[GGA-PBEsol] Cd3PbS3Se in Amm2, No. 38: volume = 28.0 A^3/atom